Simulation summary

[DFT (PBE)] vanadium cobalt silicide VCoSi (space group F-43m, #216), Sn dopant on a Si site, 1 of 8 replaced: energy of substitution = 1.69 eV
[DFT (PBEsol)] CsAgBr2 (space group P21/m), Te substituting for Br (4-fold site), 1 in 16: energy of substitution = 1.74 eV